Ga2In2ScN5 (Imm2) by PET-OMAD-S (machine-learned potential) → K0 150 GPa
Pt2Co4Fe2Mn (P3m1), ε_biax = +2% in the (0001) plane, all other strains zero by DFT (PBEsol) → DOS within ~0.2 eV of EF 1.136 states/eV per atom, degree of spin polarisation around EF -40.93 %, largest local spin magnetic moment μ_spin 2.810 μB, strain energy 10.64 meV per atom, average in-plane stress (tensile positive) 7.556 GPa
Sr2GeO4 (P2_1/c) by HSE06 hybrid DFT → ΔHf -2.62 eV atom⁻¹
In3Cu3Pd4Ni2 (P3m1) by rSCAN → DOS within ~0.4 eV of EF 0.519 states/eV per atom